Simulation summary

Q: What does PBE give for trigonal C1 Mo2 N3 Ru2 (space group P3m1, trigonal) (pressurized to 4 GPa)?
A: The volume per atom is 10.3 Å3/atom.

Q: What does PBEsol give for Mg2SiO4 (space group P-3m1) (+1.5% biaxial strain in the (10-10) plane)?
A: The total energy per atom referenced to zero strain is 3.749 meV/atom and the ⟨σ∥⟩ (tension positive) is 3.786 GPa.

Task: estimate the PBEsol result for CdSiAs2 (space group R3m) (+2.4% biaxial strain in the (0001) plane, other dimensions held).
Answer: N(E) within ~0.2 eV of EF 0.276 states/eV per atom, total energy per atom referenced to zero strain 11.02 meV/atom and ⟨σ∥⟩ (tension positive) 2.942 GPa

Task: estimate the vdW-DF-cx result for rhombohedral B2 Nb1 Ta1 (space group R-3m, rhombohedral) (remark: doubtful: it includes the strain energy of another functional's geometry).
Answer: enthalpy of formation -0.71 eV per atom

Task: estimate the PBE result for Mg2VAu5B2 (space group P4/mbm).
Answer: enthalpy of formation 0.10 eV per atom

Q: What does LAK give for orthorhombic Mg1 O2 Sn1 (space group Imma, orthorhombic) (-1.2% [010] uniaxial strain) (remark: doubtful)?
A: The reciprocal of the direction-averaged inverse hole effective mass is 0.641 mₑ.

Task: estimate the LDA result for In4PBi3 (space group Amm2) (-0.5% uniaxial strain along [010]).
Answer: volume per atom 26.3 Å3/atom

Task: estimate the PBE result for α-rhodium(III) oxide ((10-10)-plane biaxial strain: +0.5%).
Answer: volume per atom 10.9 Å3/atom

Q: What does AM05 give for trigonal Ag9 Bi1 In1 Sn1 (space group P3m1, trigonal)?
A: The volume per atom is 18.8 Å3/atom.

Q: What does PBEsol give for Ga5AlN5As (space group Cm)?
A: The volume per atom is 13.0 Å3/atom.

Task: estimate the PBE result for rhombohedral Al1 Ga2 Lu1 O6 (space group R3, rhombohedral) (-2% [0001] uniaxial strain).
Answer: strain averaged over the two transverse directions 0.400 %

Task: estimate the PBEsol result for tetragonal Hf1 K1 La1 O4 (space group P4/nmm, tetragonal).
Answer: volume per atom 15.5 Å3/atom